Q: What does r²SCAN give for HoPdGe (holmium palladium germanide) [Pmmn]?
A: The electrons per atom (filled shells, Ho 5d) is 2.1, the band centre from the Fermi level (filled shells, Ho 5d) is -2.82 eV, the electrons per atom (filled shells, Pd 4d) is 9.2, the band centre from the Fermi level (filled shells, Pd 4d) is -3.63 eV, the electrons per atom (filled shells, Ge 4s) is 1.3 and the band centre from the Fermi level (filled shells, Ge 4s) is -9.01 eV.